Calculated properties

DFT-LDA predicts that neutral V_Ti in AlCuTi (space group I4mm) (27-atom cell) has a density of states within about 0.4 eV of the Fermi level of 0.755 states/eV per atom. OFR2 gives AuGe4Pt3Sr2 (space group P-4m2) a density of states within about 0.4 eV of the Fermi level of 0.437 states/eV per atom. r2SCAN meta-GGA predicts that neutral V_Ag in AgBaGa6 (space group P4/mmm) (32-atom cell) (remark: doubtful: the average over energy may be far from the value at the Fermi level itself, and can even change the other way) has a density of states within about 0.4 eV of the Fermi level of 0.285 states/eV per atom. r2SCAN meta-GGA predicts that Au_Pt in O6Pt2RhZn (space group Cmmm) (1 in 6) has a density of states within about 0.4 eV of the Fermi level of 0.270 states/eV per atom and a spin polarisation near the Fermi level of -7.55 %. r2SCAN meta-GGA gives Cr_V in Si2Ta2V (space group P4/mbm) (1 in 6) (remark: doubtful: the cells may be in different spin or electronic states, so their differences needn't come from the stated change) a density of states within about 0.4 eV of the Fermi level of 0.479 states/eV per atom and a net spin moment of the cell of 6.24 μB. HSE06 hybrid DFT gives Al3GeW2 (space group Amm2) a density of states within about 0.4 eV of the Fermi level of 0.480 states/eV per atom. r2SCAN meta-GGA gives a neutral Ni vacancy in MnFe2Ni (space group I4/mmm) (36-atom cell) (remark: doubtful: it relaxed to a cell whose proportions differ from the given one's by over 8%) a density of states within about 0.4 eV of the Fermi level of 0.689 states/eV per atom, a spin polarisation near the Fermi level of -50.71 %, a net spin moment of the cell of 87.92 μB and a largest spin moment on one atom of 3.662 μB. r²SCAN+D3(BJ)-ATM predicts that Ga substituting for Al in ScCu4Al (space group F-43m) (1 in 4) has a density of states within about 0.4 eV of the Fermi level of 0.236 states/eV per atom.